Simulation summary

Calculations on monoclinic InMnTeO6 in Pc with HSE yield a calculated least direct gap of 2.73 eV and a calculated band gap with spin-orbit coupling of 2.28 eV. With r²SCAN, we obtain for trigonal La-Zn-Sn compound La3Zn2Sn in P-3m1 an interband ε2 (3 eV) of 12 and an interband ε2 (5 eV) of 7.5.